Calculated properties

| formula | space group | system | method | remark | result |
|---|---|---|---|---|---|
| rhombohedral Cu2IrPt | R3m, rhombohedral | - | DFT (PBEsol) | - | density of states within about 0.2 eV of the Fermi energy 0.936 states/eV per atom; Fermi velocity averaged over the Fermi surface 3.490 10⁵ m/s |
| D022 Al3Ta | I4/mmm, tetragonal | -2% uniaxial strain along [001] | PET-OMat-S (machine-learned potential) | without LO-TO splitting | highest-frequency Γ mode without LO–TO splitting 346 cm^-1 |
| monoclinic SnZn2GeN4 | Pc, monoclinic | +1.5% uniaxial strain along [001] | DFT (PBE) | - | strain energy per atom 1.790 meV per atom; uniaxial tensile stress (negative in compression) 3.083 GPa |
| monoclinic ZrHfO4 | P2_1/c, monoclinic | - | LAK | doubtful: it includes the strain energy of another functional's geometry | E_f -3.9 eV per atom |
| rhombohedral TiCd2GeO6 | R3, rhombohedral | - | MACE-MPA-0 (machine-learned potential) | - | volume 12 Å³ per atom |
| MgZnHF3 | Cmcm | - | DFT (PBEsol) | - | a 6.618 Å; unit-cell parameter b 6.170 Å; c-axis lattice parameter 6.333 Å; mass per unit volume 3.793 g/cm³; ⟨dNN⟩ 1.855 Å |
| tetragonal NbRhO4 | I4_1md, tetragonal | - | DFT (PBE) | - | computed Eg (direct) 0.864 eV |
| SnSi7C8 | R3m | +1% biaxial strain in the (0001) plane | DFT (PBE) | - | volume 11 Å³ per atom |
| monoclinic GaAlNP | Pc, monoclinic | - | DFT (PBE) | - | volume 16 Å³ per atom |
| orthorhombic HfGeO4 | Cmmm, orthorhombic | - | DFT (PBE) | - | frequency of the lowest Γ-point optical mode (negative values denote imaginary frequencies) 138.1 cm^-1; one-third of the trace of the high-frequency dielectric tensor 4.709; zero-frequency electronic refractive index (directional average) 2.170 |
| MnFeP2S6 | - | sheet | DFT (PBEsol) | - | valence band maximum below the vacuum level 5.2 eV |
| tetragonal CuLi2NaO2 | I4mm, tetragonal | +3% biaxial strain in the (001) plane | HSE06 hybrid DFT | - | computed Eg (direct) 4.407 eV |
| monoclinic AlBP2 | Pm, monoclinic | +0.5% uniaxial strain along [001] | DFT (PBE) | - | a 6.202 Å; unit-cell parameter b 3.526 Å; c-axis lattice parameter 8.891 Å; mass per unit volume 2.556 g/cm³; ⟨dNN⟩ 2.088 Å; minimum first-shell distance around B 1.969 Å |
| body-centered cubic Au | - | - | r2SCAN meta-GGA | - | Fermi velocity averaged over the Fermi surface 14.64 10⁵ m/s |
| hexagonal HfSiC2 | P6_3mc, hexagonal | - | DFT-LDA | - | computed bandgap 0.9 eV |
| orthorhombic CoVSi | Pnma, orthorhombic | +3.38% shear strain between [001] and [010] | PET-OMAD-S (machine-learned potential) | - | strain energy per atom 4.679 meV per atom; stress in shear 3.811 GPa |
| YLuO3 | P3m1 | - | SCAN | doubtful | electron effective mass 0.50 m₀ |
| Fe2SSe | P21/m | - | r2SCAN meta-GGA | - | density of states within about 0.4 eV of the Fermi energy 0.340 states/eV per atom; largest single-site spin moment (m_max) 3.058 μ_B |
| tetragonal InBSb2 | P-4m2, tetragonal | +1% biaxial strain in the (001) plane | PET-OMAD-S (machine-learned potential) | - | frequency of the lowest Γ-point optical mode (negative values denote imaginary frequencies) 72.19 cm^-1 |
| cubic CrTiC2 | Fd-3m, cubic | - | DFT (PBE) | - | computed bandgap 0.0 eV |
| monoclinic MoFeCa2O6 | P2_1/c, monoclinic | -3% biaxial strain in the (010) plane | PET-MAD-S 1.6 (machine-learned potential) | - | strain energy per atom 19.80 meV per atom; mean in-plane stress (negative in compression) -10.23 GPa |
| Zr2TiNbN4 | Pmmm | - | MACE-MPA-0 (machine-learned potential) | - | compression modulus 270 GPa |
| monoclinic Pd4GeSi3 | P2_1, monoclinic | - | PET-OMat-S (machine-learned potential) | - | E_f -0.5 eV per atom |
| monoclinic ScLaSi2O7 | C2, monoclinic | - | WC | - | computed bandgap 4.7 eV |